First-principles data

Q: What does LAK on r²SCAN geometries give for an O atom (bonded to 2 Ga and 1 Zn at 1.82 to 2.01 Å) in amorphous Ga-Zn-O with Ga:Zn = 5:1 (quenched, defect-free, sample ID 5) (remark: such values missed their lab check; a learned potential made the glass)?
A: The ¹⁷O QCC (C_Q) is 4.93 MHz.

Q: What does LAK on r²SCAN geometries give for an O atom (of a hydroxyl; neighbours Zn at 1.98 Å (which has 4 O), In at 2.23 Å (6 O), In at 2.27 Å (6 O); H at 0.969 Å; 0.97 Å from the defect) at an O vacancy holding two H (charge +2; as one H on metal and a hydroxyl; the missing O was bonded to 3 In and 1 Zn; nearest metals In at 2.1 Å, In at 2.1 Å, In at 2.6 Å, Zn at 2.9 Å and In at 3.2 Å) in amorphous In-Zn-O with In:Zn = 2:1 (remark: such values missed their lab check; a learned potential made the glass)?
A: The ¹⁷O QCC (C_Q) is -6.22 MHz and the EFG asymmetry parameter η is 0.18.

Task: estimate the LAK on r²SCAN geometries result for an O atom (bonded to 2 Ga; to 3 Ga without the defect; 3.16 Å from the defect) at interstitial H (charge -1; as a hydroxyl; nearest metals Ga at 2.4 Å, Ga at 2.4 Å, Ga at 2.9 Å, Ga at 3.3 Å and Ga at 3.4 Å) in amorphous Ga2O3 (remark: such values missed their lab check; a learned potential made the glass; metals trap two of the electrons; includes a lasting rearrangement of the glass; the sign means little, as η is near 1).
Answer: ¹⁷O QCC (C_Q) -4.97 MHz

Task: estimate the r²SCAN with semicore states result for an O atom (bonded to 2 In and 1 Ga at 1.86 to 2.16 Å) in amorphous In-Ga-O with In:Ga = 1:1 (quenched, defect-free, sample ID 8) (remark: such values missed their lab check; a learned potential made the glass).
Answer: ¹⁷O QCC (C_Q) 4.54 MHz

Task: estimate the HSE06 on r²SCAN geometries result for an O atom (bonded to 1 In and 2 Ga; 3.13 Å from the defect) at an O vacancy holding two H (charge +2; as one H on metal and a hydroxyl; the missing O was bonded to 1 In and 2 Ga; nearest metals Ga at 1.9 Å, Ga at 2.2 Å, In at 2.8 Å, In at 3.4 Å and In at 3.5 Å) in amorphous indium gallium zinc oxide with an atomic ratio of In:Ga:Zn = 3:1:1 (remark: such values missed their lab check; a learned potential made the glass).
Answer: ¹⁷O QCC (C_Q) 5.82 MHz

Task: estimate the r²SCAN with semicore states result for an O atom (bonded to 2 In, 1 Ga and 1 Zn at 1.98 to 2.25 Å) in amorphous indium gallium zinc oxide with an atomic ratio of In:Ga:Zn = 4:1:1 (quenched, defect-free, sample ID 5) (remark: such values missed their lab check; a learned potential made the glass; the sign means little, as η is near 1).
Answer: ¹⁷O QCC (C_Q) -2.45 MHz

Task: estimate the r²SCAN with semicore states result for an O atom (bonded to 1 Ga and 3 Zn at 1.86 to 2.00 Å) in amorphous In-Ga-Zn oxide (In:Ga:Zn = 1:1:2) (defect-free, quenched sample 7) (remark: such values missed their lab check; a learned potential made the glass).
Answer: ¹⁷O QCC (C_Q) 1.65 MHz

Q: What does LAK on r²SCAN geometries give for an O atom (bonded to 2 In and 2 Zn; 2.51 Å from the defect) at interstitial H (charge -1; as H on metal; nearest metals Zn at 1.8 Å, In at 1.9 Å, Ga at 2.6 Å, Ga at 3.0 Å and In at 3.0 Å) in amorphous indium gallium zinc oxide with an atomic ratio of In:Ga:Zn = 3:2:1 (remark: such values missed their lab check; a learned potential made the glass; usually not the lowest form at this charge)?
A: The ¹⁷O QCC (C_Q) is -2.34 MHz.

Q: What does LAK on r²SCAN geometries give for an O atom (bonded to 2 In and 1 Ga; 3.88 Å from the defect) at an O vacancy holding two H (charge +2; as one H on metal and a hydroxyl; the missing O was bonded to 1 In and 2 Ga; nearest metals Ga at 1.8 Å, Ga at 2.0 Å, In at 2.6 Å, In at 3.3 Å and In at 3.3 Å) in amorphous In-Ga oxide (In:Ga = 2:1) (remark: such values missed their lab check; a learned potential made the glass; includes a lasting rearrangement of the glass)?
A: The ¹⁷O QCC (C_Q) is 5.49 MHz.

Task: estimate the LAK on r²SCAN geometries result for an O atom (bonded to 2 In and 1 Ga; 3.39 Å from the defect) at an O vacancy (charge +2; the missing O was bonded to 1 In, 1 Ga and 2 Zn; nearest metals Ga at 2.0 Å, Zn at 2.1 Å, Zn at 2.5 Å, In at 2.7 Å and Ga at 3.5 Å) in amorphous indium gallium zinc oxide with an atomic ratio of In:Ga:Zn = 1:3:2 (remark: such values missed their lab check; a learned potential made the glass; includes a lasting rearrangement of the glass; the sign means little, as η is near 1).
Answer: ¹⁷O QCC (C_Q) 4.18 MHz

Q: What does LAK on r²SCAN geometries give for an O atom (bonded to 2 Ga and 2 Zn; 2.64 Å from the defect) at interstitial H (charge -1; as H on metal; nearest metals Zn at 1.7 Å, Zn at 1.9 Å, In at 2.3 Å, Ga at 2.4 Å and Zn at 3.1 Å) in amorphous indium gallium zinc oxide with an atomic ratio of In:Ga:Zn = 5:1:3 (remark: such values missed their lab check; a learned potential made the glass; usually not the lowest form at this charge)?
A: The ¹⁷O QCC (C_Q) is 2.80 MHz.

Task: estimate the LAK on r²SCAN geometries result for an O atom (bonded to 2 Ga and 2 Zn at 1.86 to 2.10 Å) in amorphous indium gallium zinc oxide with an atomic ratio of In:Ga:Zn = 1:3:6 (quenched, defect-free, sample ID 8) (remark: such values missed their lab check; a learned potential made the glass).
Answer: ¹⁷O QCC (C_Q) 2.34 MHz

Task: estimate the HSE06 on r²SCAN geometries result for an O atom (neighbours Zn at 1.95 Å (which has 4 O), Ga at 2.02 Å (4 O), Zn at 2.05 Å (4 O), Zn at 2.12 Å (4 O); 3.97 Å from the defect) at an O vacancy (charge +2; the missing O was bonded to 3 Ga; nearest metals Ga at 2.5 Å, Ga at 3.3 Å, Zn at 3.3 Å, Zn at 3.4 Å and Ga at 3.5 Å) in amorphous Ga-Zn-O with Ga:Zn = 2:1 (remark: such values missed their lab check; a learned potential made the glass; includes a lasting rearrangement of the glass).
Answer: ¹⁷O QCC (C_Q) -4.11 MHz and EFG asymmetry parameter η 0.42

Q: What does r²SCAN with semicore states give for an O atom (bonded to 2 Ga and 2 Zn at 1.88 to 2.09 Å) in InGaZnO₄ (amorphous, quench rate = 3 K/ps) (quenched, defect-free, sample ID 6) (remark: such values missed their lab check; a learned potential made the glass)?
A: The ¹⁷O QCC (C_Q) is 1.78 MHz.

Q: What does r²SCAN give for an O atom (bonded to 1 In and 3 Zn; 3.35 Å from the defect) at an O vacancy (charge 0; the missing O was bonded to 2 In and 2 Zn; nearest metals In at 1.8 Å, Zn at 1.8 Å, Zn at 2.5 Å, In at 2.7 Å and Zn at 3.1 Å) in amorphous In-Zn-O with In:Zn = 1:2 (remark: such values missed their lab check; a learned potential made the glass; the sign means little, as η is near 1)?
A: The ¹⁷O QCC (C_Q) is -1.99 MHz and the EFG asymmetry parameter η is 0.96.

Task: estimate the LAK on r²SCAN geometries result for an O atom (bonded to 2 In and 2 Zn; 2.54 Å from the defect) at interstitial H (charge -1; as H on metal; nearest metals In at 1.9 Å, In at 2.5 Å, In at 2.5 Å, Zn at 2.5 Å and Ga at 2.7 Å) in amorphous indium gallium zinc oxide with an atomic ratio of In:Ga:Zn = 2:1:3 (remark: such values missed their lab check; a learned potential made the glass; usually not the lowest form at this charge).
Answer: ¹⁷O QCC (C_Q) 1.85 MHz

Task: estimate the r²SCAN with semicore states result for an O atom (bonded to 1 Ga and 2 Zn at 1.81 to 1.92 Å) (the lower in coupling of 2 such) in amorphous Ga-Zn oxide (Ga:Zn = 1:5) (defect-free, quenched sample 6) (remark: such values missed their lab check; a learned potential made the glass).
Answer: ¹⁷O QCC (C_Q) 4.19 MHz

Q: What does HSE06 on r²SCAN geometries give for an O atom (bonded to 3 In; 3.45 Å from the defect) at an O vacancy holding two H (charge +2; as one H on metal and a hydroxyl; the missing O was bonded to 3 In; nearest metals In at 2.2 Å, In at 2.3 Å, In at 2.4 Å, In at 3.2 Å and In at 3.2 Å) in glassy In₂O₃ (remark: such values missed their lab check; a learned potential made the glass)?
A: The ¹⁷O QCC (C_Q) is 6.44 MHz.

Q: What does r²SCAN give for an O atom (bonded to 2 Ga; to 3 Ga without the defect; 2.31 Å from the defect) at an O vacancy (charge +2; the missing O was bonded to 3 Ga; nearest metals Ga at 1.6 Å, Ga at 2.4 Å, Ga at 3.1 Å, In at 3.3 Å and Ga at 3.6 Å) in amorphous In-Ga-O with In:Ga = 1:5 (remark: such values missed their lab check; a learned potential made the glass; includes a lasting rearrangement of the glass; the sign means little, as η is near 1)?
A: The ¹⁷O QCC (C_Q) is -5.56 MHz and the EFG asymmetry parameter η is 0.92.

Q: What does r²SCAN with semicore states give for an O atom (bonded to 2 Ga and 1 Zn at 1.85 to 2.00 Å) in amorphous Ga-Zn-O with Ga:Zn = 1:1 (quenched, defect-free, sample ID 5) (remark: such values missed their lab check; a learned potential made the glass; the sign means little, as η is near 1)?
A: The ¹⁷O QCC (C_Q) is -3.99 MHz.

Task: estimate the LAK on r²SCAN geometries result for an O atom (bonded to 1 In and 3 Zn; 2.91 Å from the defect) at an O vacancy holding one H (charge -1; as H on metal; the missing O was bonded to 1 In and 2 Zn; nearest metals Zn at 1.8 Å, Zn at 2.0 Å, In at 2.1 Å, In at 3.3 Å and Ga at 3.4 Å) in amorphous indium gallium zinc oxide with an atomic ratio of In:Ga:Zn = 3:1:2 (remark: such values missed their lab check; a learned potential made the glass; it may ionize in a larger cell; metals trap two of the electrons, and in HSE06 such forms are almost never as stable as charge +1).
Answer: ¹⁷O QCC (C_Q) 2.55 MHz

Task: estimate the r²SCAN with semicore states result for an O atom (bonded to 2 In and 1 Ga at 1.91 to 2.15 Å) in amorphous indium gallium zinc oxide with an atomic ratio of In:Ga:Zn = 2:1:2 (quenched, defect-free, sample ID 6) (remark: such values missed their lab check; a learned potential made the glass; the sign means little, as η is near 1).
Answer: ¹⁷O QCC (C_Q) -2.79 MHz

Q: What does r²SCAN give for an O atom (bonded to 2 In and 2 Ga; 3.99 Å from the defect) at an O vacancy with one H 2.9 Å away (charge -1; as H on metal; the missing O was bonded to 2 In, 1 Ga and 1 Zn; the metals nearest to the vacant site are Ga at 1.6 Å, In at 1.9 Å, Zn at 2.3 Å, In at 2.3 Å and Zn at 3.0 Å) in amorphous indium gallium zinc oxide with an atomic ratio of In:Ga:Zn = 2:1:1 (remark: such values missed their lab check; a learned potential made the glass; it may ionize in a larger cell; metals trap two of the electrons, and in HSE06 such forms are almost never as stable as charge +1)?
A: The ¹⁷O QCC (C_Q) is -2.99 MHz and the EFG asymmetry parameter η is 0.38.

Task: estimate the r²SCAN result for an O atom (bonded to 4 In; 3.32 Å from the defect) at an O vacancy holding one H (charge -1; as H on metal; the missing O was bonded to 3 In; nearest metals In at 1.7 Å, In at 2.0 Å, In at 2.3 Å, In at 2.9 Å and Zn at 3.4 Å) in amorphous In-Zn-O with In:Zn = 5:1 (remark: such values missed their lab check; a learned potential made the glass; the structure isn't a minimum in HSE06; it may ionize in a larger cell; metals trap two of the electrons, and in HSE06 such forms are almost never as stable as charge +1).
Answer: ¹⁷O QCC (C_Q) 2.81 MHz and EFG asymmetry parameter η 0.61